Formula & Symmetry & Case & Method & Remark & Result \\
\hline
ordered MgSe$_{0.25}$S$_{0.25}$Te$_{0.5}$ & #82 & - & PBEsol & - & volume 28.5 Å³ per atom \\
strontium peroxide (100) & #71 & film thickness 14.7 Å & HISS & - & calculated band gap 4.11 eV \\
ordered Rb$_{0.5}$K$_{0.5}$NaSe & #99 & - & r²SCAN & - & volume 29.9 Å³ per atom \\
CsF$_{2}$ & #139 & neutral Cs interstitial (Cs$_{i}$), calculated in a cell of 30 atoms & LDA & doubtful: the run may have ended in a false, metastable or unconverged electronic or spin state & net spin moment of the cell 0.000 μB; largest spin moment on one atom 0.000 μB \\
PtSeTe & #11 & neutral vacant Pt site (VPt), calculated in a cell of 24 atoms & MVS & - & density of states within about 0.4 eV of the Fermi level 0.271 states/eV per atom \\
FePd$_{2}$Zn & - & (110) thin film, thickness ≈ 8 Å, Ga substituted for the outermost Zn & HSE06 & - & largest spin moment on one atom 3.507 μB \\
SrAg$_{2}$Al$_{5}$ & #71 & Li dopant on an Ag site (LiAg), on 1 of 8 sublattice sites & r²SCAN & - & density of states within about 0.4 eV of the Fermi level 0.275 states/eV per atom \\
NaCuC$_{2}$ (110) & #123 & film thickness 10.5 Å & HISS & - & ionization potential 6.39 eV \\
Na6Np2O7N & Cmmm & close pair & HISS & doubtful & calculated widest gap near the Fermi level 1.260 eV \\
V$_{3}$WCr (001) & #12 & film thickness 17.5 Å & r²SCAN & - & mean distance to the nearest neighbour 2.507 Å; distance between the film's outermost nuclei 16.63 Å; shortest distance between two atoms 2.355 Å \\
Ni$_{6}$AuZn$_{5}$ (001) & #10 & film thickness 18.7 Å & vdW-DF-cx & doubtful: it includes the strain energy of another functional's geometry & surface energy 2.25 J/m² \\
Ga$_{3}$BN$_{2}$As$_{2}$ & #8 & neutral antisite N on the B sublattice (NB), 32-atom cell, chemical potentials of the pure elements & r²SCAN & - & defect formation energy 4.12 eV \\
Ta$_{2}$Se & #129 & Ge dopant on a Ta site (GeTa) (13-fold site), with 12.5% germanium & HSE06+D3(BJ) & - & density of states within about 0.4 eV of the Fermi level 0.375 states/eV per atom \\
V4Co3Ru & Im-3m & - & PBEsol & - & calculated band gap 0.00 eV \\
Co$_{4}$Ni$_{5}$ (100) & #139 & film thickness 3.7 Å & PBEsol+DMFT & - & largest lasting moment of a d shell in the paramagnet 1.490 μB; largest instantaneous moment of a d shell 1.847 μB; mass enhancement of the quasiparticles 3.720 \\
Mg3La2Pd2 & C2/m & (100) surface, 9.6 Å film & HSE06 & - & density of states within about 0.2 eV of the Fermi level 0.555 states/eV per atom \\